DFT results

formula & space group & method & result \\
\hline
monoclinic WMo$_{3}$ & P2/m, monoclinic & r²SCAN & a-axis lattice constant 2.735 Å; lattice parameter b 4.474 Å; lattice parameter c 5.234 Å; calculated density 12.42 g/cm3; mean nearest-neighbour distance 2.731 Å; conventional-cell β 100.0 degrees \\
tetragonal Pd$_{3}$Au$_{5}$ & P4mm, tetragonal & EAM (force field) & G$_{VRH}$ 34.43 GPa; VRH-averaged elastic modulus E 96.95 GPa; elastic stiffness c11 231.3 GPa; elastic stiffness c12 130.4 GPa; elastic stiffness c13 163.6 GPa; elastic stiffness c33 200.3 GPa \\
cubic Mg$_{2}$LiGe & F$\bar{4}$3m, cubic & rSCAN & calculated E$_{g}$ 0.00 eV \\
orthorhombic MnFePt$_{2}$ & Pmmm, orthorhombic & GGA-PBE & a-axis lattice constant 2.778 Å; lattice parameter b 3.695 Å; lattice parameter c 5.548 Å; calculated density 14.61 g/cm3; mean nearest-neighbour distance 2.692 Å \\